Mg2Ir3P (R-3m) | r2SCAN meta-GGA | permittivity at 633 nm (ε1) -3.3 | permittivity at 633 nm (ε2) 25
Mo3N2 (R-3m) | r2SCAN meta-GGA | permittivity at 633 nm (ε1) 6.1 | permittivity at 633 nm (ε2) 17
LaPd2In5 (Immm) | r2SCAN meta-GGA | permittivity at 633 nm (ε1) -6.7 | permittivity at 633 nm (ε2) 26
BaLa5S8 (I-4) | r2SCAN meta-GGA | permittivity at 633 nm (ε1) 6.3 | permittivity at 633 nm (ε2) 0.88
Ba2TlIn (Amm2) | r2SCAN meta-GGA | permittivity at 633 nm (ε1) 0.28 | permittivity at 633 nm (ε2) 21
YbCd2Sb2 (P-3m1) | r²SCAN+rVV10 | permittivity at 633 nm (ε1) 18 | permittivity at 633 nm (ε2) 5.6
antiperovskite Nd3AlC | r2SCAN meta-GGA | permittivity at 633 nm (ε1) 9.0 | permittivity at 633 nm (ε2) 20
CoNiZnAl (P4mm) | r2SCAN meta-GGA | permittivity at 633 nm (ε1) -6.1 | permittivity at 633 nm (ε2) 17
La2Ni4Ga3Ge (P-4m2) | r2SCAN meta-GGA | permittivity at 633 nm (ε1) -6.2 | permittivity at 633 nm (ε2) 16
LaCdSnH (P4/nmm) | r2SCAN meta-GGA | permittivity at 633 nm (ε1) 13 | permittivity at 633 nm (ε2) 24
Mg4NiCu (P4/mcc) | r2SCAN meta-GGA | permittivity at 633 nm (ε1) -14 | permittivity at 633 nm (ε2) 16
Ca2Au5Zn12 (R-3m) | r2SCAN meta-GGA | permittivity at 633 nm (ε1) -18 | permittivity at 633 nm (ε2) 14
CuAgAu4 (C2/m) | r2SCAN meta-GGA | permittivity at 633 nm (ε1) -10 | permittivity at 633 nm (ε2) 4.2
SrAg3Zn (P63/mmc) | r2SCAN meta-GGA | permittivity at 633 nm (ε1) -16 | permittivity at 633 nm (ε2) 11
Ba2Pd6SbAs (R-3m) | r2SCAN meta-GGA | permittivity at 633 nm (ε1) 3.4 | permittivity at 633 nm (ε2) 16
LaTe2 (Pma2) | r²SCAN+rVV10 | permittivity at 633 nm (ε1) 5.4 | permittivity at 633 nm (ε2) 5.9
ZrV4W (F-43m) | r2SCAN meta-GGA | permittivity at 633 nm (ε1) 4.4 | permittivity at 633 nm (ε2) 42
V4WRu (Cmmm) | r2SCAN meta-GGA | permittivity at 633 nm (ε1) 3.8 | permittivity at 633 nm (ε2) 37
Y2Pt4GeSi3 (P-4m2) | r2SCAN meta-GGA | permittivity at 633 nm (ε1) -2.1 | permittivity at 633 nm (ε2) 13
Ni2PtGe (P4/mmm) | r2SCAN meta-GGA | permittivity at 633 nm (ε1) -9.7 | permittivity at 633 nm (ε2) 40
Y3Ni2Cu9 (Immm) | r2SCAN meta-GGA | permittivity at 633 nm (ε1) -9.1 | permittivity at 633 nm (ε2) 17
La2Rh2AuSi3 (Amm2) | r2SCAN meta-GGA | permittivity at 633 nm (ε1) 2.1 | permittivity at 633 nm (ε2) 14
TiFe4Rh (F-43m) | r2SCAN meta-GGA | permittivity at 633 nm (ε1) -8.2 | permittivity at 633 nm (ε2) 30
Zr2Au3 (I4/mmm) | r2SCAN meta-GGA | permittivity at 633 nm (ε1) 2.8 | permittivity at 633 nm (ε2) 18